compound, symmetry, system, functional, remark, result
Ir5Co3Al8, Amm2, -1% biaxial strain in the (100) plane, GGA-PBE, -, density of states within about 0.4 eV of the Fermi level 0.289 states/eV per atom
NbCoPb, F4̄3m, +4.5% biaxial strain in the (110) plane, GGA-PBEsol, -, density 10.68 g/cm³; mean distance to the nearest neighbour 2.555 Å; shortest distance from Nb to its first shell of neighbours 2.524 Å; longest distance from Nb to its first shell of neighbours 2.735 Å; strain normal to the (110) plane -4.235 %
PbGe₂SiSe₅, Cm, -, DFT-LDA, doubtful: the gap is so narrow that the bands may be crossed or inverted, calculated band gap 0.03 eV
W2TaMoP4, P-6m2, -, r2SCAN+rVV10, doubtful: it includes the strain energy of another functional's geometry, formation energy -0.64 eV per atom